AlH3(N(CH3)3) adsorbed on Al/Ni-terminated NiAl(110) precovered with 12.8 Al per nm², 0.94 nm² cell by RPBE//rev-vdW-DF2 (remark: the same calculation in rev-vdW-DF2 missed its lab check on clean surfaces) → energy of adsorption (negative = exothermic) -0.41 eV, change in adsorbate binding energy from the clean surface (positive = weakened, negative = strengthened) 0.64 eV
an isolated pair of neutral Al and Rb atoms, lowest electronic state found, relative to the separate atoms by scalar-relativistic PBE0 (remark: not checked against measurements) → interaction energy at a separation of 0.5 Å 1006.4 eV, interaction energy at a separation of 0.6 Å 574.7 eV, interaction energy at a separation of 0.7 Å 342.6 eV, interaction energy at a separation of 0.8 Å 219.5 eV, interaction energy at a separation of 0.9 Å 149.3 eV, interaction energy at a separation of 1 Å 104.6 eV
perovskite cell of 8 BaTiO₃ units with 7 of its titanium atoms replaced by tin, single quasirandom atomic arrangement, relaxed to σ_ij = 0 by LDA (remark: not checked against measurements) → E − 0.125 E(perovskite BaTiO₃) − 0.875 E(perovskite BaSnO₃) -3.6 meV per formula unit
gaseous CF2ICF2 by ωB97M-V//ωB97X-D3(BJ) (remark: not checked against measurements) → adiabatic electron affinity EA_ad (anion fragments into a weakly bound complex) 3.16 eV
gaseous CHClBrI⁻, doublet, in loosely held pieces, anion of: bromochloroiodomethane by ωB97X-D3(BJ) → ZPE 0.427 eV, smallest harmonic wavenumber 24 cm^-1, highest harmonic frequency 3069 cm^-1
gas-phase reaction W(NtBu)2(OtBu)2 → W(NtBu)2(OH)(OtBu) + Me2C=CH2 by ωB97M(2)//PBE0-D3(BJ) (remark: not checked against measurements) → reaction enthalpy at 298 K 80.8 kJ mol⁻¹
reaction Ir(EtCp)(chd)(g) + 69/4 O2(g) → Ir(s) + 13 CO2(g) + 17/2 H2O(g), chd: 1,3-cyclohexadiene by optB88-vdW//rev-vdW-DF2 (remark: this method missed its lab check, putting depositions too far uphill) → ΔE_el for the reaction -72.14 eV, Δ_rG at 200 °C, p_i = 1 bar for every gas -73.71 eV, Δ_rG at 300 °C, p_i = 1 bar for every gas -74.13 eV, Δ_rG at 400 °C, p_i = 1 bar for every gas -74.55 eV
gas-phase silylation Rh(CH2CHCHCH2)Cp + SiH4 → Rh(CH2CHCHCH2)(SiH3) + CpH by ωB97X-D3(BJ) → activation entropy at 298 K and 1 bar relative to the separated reactants on the singlet surface -137.6 J/(mol K), zero-point energy correction to the activation enthalpy from separated reactants (singlet pathway) -1.5 kJ mol⁻¹
the gas-phase dissociation SnH3(NMe2)⁻ → SnH2(NMe2) + H⁻ by ωB97M-V//ωB97X-D3(BJ) (remark: not checked against measurements; the ion is at best metastable) → dissociation energy at 0 K 2.03 eV
Ru(CH3C(O)CHC(CH2)O)(acac)(CO)2 adsorbed on Ru(10-15), acac: acetylacetonate by RPBE//rev-vdW-DF2 (remark: the same calculation in rev-vdW-DF2 missed its lab check) → E_form using solid Ru and CH₄, H₂O and H₂ gases as references 15.82 eV
c-elemental silicon, vanadium at an interstitial site, net charge +2, spin state S = 3/2, defect symmetry ~Td by r2SCAN on HSE06 geometries → total spin population on the Si atoms 0.79 electrons, total spin population on the V atoms 2.21 electrons
rhodium monosilicide (Pnma), freestanding nanowire (growth direction [010], diameter 1.06 nm), 20 atoms per unit cell, composition Rh₁₀Si₁₀ by r²SCAN (remark: this method missed its lab check on elements' work functions; partly reconstructed from the ideal cut) → work function 4.47 eV
Al₂O₃(0001) (α phase, bare surface), band of the C-H stretch of CH3 bonded to N (the 2nd highest in wavenumber of 3 such; 2 modes per cell) at the reacting site after the step SiMe3(NMe2) → SiMe3* + NMe2*, 1.4 nm² per periodic cell by r2SCAN+rVV10 (remark: such values missed their lab check in r2SCAN+rVV10; the product may have lower forms) → harmonic vibrational frequency (intensity-weighted average) 2925 cm^-1, Morse-estimated fundamental ν_01 2795 cm^-1, harmonic frequency with H replaced by D 2152 cm^-1
pair of neutral O and Tc atoms in vacuum, putative electronic ground state by scalar-relativistic r2SCAN → energy of the highest occupied orbital at an internuclear distance of 1 Å -3.61 eV, energy of the highest occupied orbital at an internuclear distance of 1.1 Å -3.74 eV, energy of the highest occupied orbital at an internuclear distance of 1.2 Å -3.72 eV, energy of the highest occupied orbital at an internuclear distance of 1.3 Å -3.79 eV, energy of the highest occupied orbital at an internuclear distance of 1.4 Å -4.11 eV, energy of the highest occupied orbital at an internuclear distance of 1.5 Å -4.60 eV
I4/mmm Pt2Si(112) under a thin melt-quenched TiN layer, 44 atoms/nm² layer, averaged over 2 samples, 137 Å² surface cell by r²SCAN (remark: not checked against measurements; a learned potential made the layer; so thin a layer can crystallize, which makes the result depend on the cell) → share of surface-reflected electrons that conserve k∥ 0.42, electron interband reflection coefficient 0.36
Zn-substituted m-phase Hf₀.₅Zr₀.₅O₂ (P21/c) with a Zn cation fraction of 3.12% and a compensating O-vacancy fraction of 1.56%, σ = 0, single SQS configuration, Zr₁₆Hf₁₅ZnO₆₃ by LDA (remark: not checked against measurements) → energy relative to the polar orthorhombic Pca2_1 phase -42.3 meV per formula unit